Simulation summary

| Crystal | Symmetry | System | Method | Remark | Result |
|---|---|---|---|---|---|
| HfAl2PbO6 | Imm2 | (010) in-plane biaxial strain of -3% | MACE-MPA-0 (machine-learned potential) | - | volume 11 Å³ per atom |
| Nb4Hf3 | Fmm2 | - | DFT-PBE | - | volume 20 Å³ per atom |
| LiVO2 | R-3m | - | DFT-PBEsol | - | computed band gap 0.0 eV |
| Al3AsSb2 | P-4m2 | uniaxial strain ∥ [001]: +1.5% | PET-OMat-S (machine-learned potential) | - | energy relative to the unstrained cell 1.113 meV/atom; uniaxial stress, positive in tension 0.873 GPa |
| FeTaO4 | Cmm2 | - | LAK | not the ground state | net moment 0.8 μB per atom |
| GaAl2As3 | Imm2 | -1.2% uniaxial strain along [100] | optB88-vdW | - | hole mass (harmonic mean over directions) 0.188 m_e |
| GaIn3As2Sb2 | Cm | (010) in-plane biaxial strain of +2.4% | DFT-PBEsol | - | volume 31 Å³ per atom |
| SnMnRb2O3 | Pnma | - | DFT-r2SCAN | - | net moment 0.0 μB per atom |
| SnSe2 | - | sheet | SevenNet-l3i5 (machine-learned potential) | without LO-TO splitting | top optical phonon 192 cm⁻¹ |
| GeZrSnS6 | P3m1 | at the lattice parameters of HfZrSnS6 | DFT-PBE | - | computed band gap 0.0 eV |
| PdBe5 | F-43m | (110) in-plane biaxial strain of +0.5% | DFT-PBE | - | density of states within about 0.2 eV of the Fermi level 0.153 states/eV per atom; energy relative to the unstrained cell 0.493 meV/atom; mean in-plane stress, positive in tension 1.752 GPa |
| ZnLiPt2 | P4/mmm | - | PET-OMAD-S (machine-learned potential) | - | elastic constant C44 84.59 GPa; Poisson's ratio (Hill average) 0.329; longitudinal speed of sound in a polycrystal 3.932 km/s; transverse speed of sound in a polycrystal 1.985 km/s; elastic Debye temperature 280.9 K |
| Al5Ga2BN8 | P3m1 | - | MACE-MPA-0 (machine-learned potential) | without LO-TO splitting | top optical phonon 1077 cm⁻¹ |
| Al2AsSb | Pmn2_1 | - | DFT-PBEsol | - | hole mass (harmonic mean over directions) 0.332 m_e; shear modulus (Hill average) 33.37 GPa; Young's modulus (Hill average) 84.81 GPa; Poisson's ratio (Hill average) 0.271; Vickers hardness (empirical estimate) 5.039 GPa |
| In5Y3N8 | Cmm2 | (001) in-plane biaxial strain of +1.2% | DFT (LDA) | - | longest distance from N to its first shell of neighbours 2.443 Å; strain normal to the (001) plane -0.724 % |
| OsMgP2 | R3m | - | DFT-PBE | - | volume 21 Å³ per atom |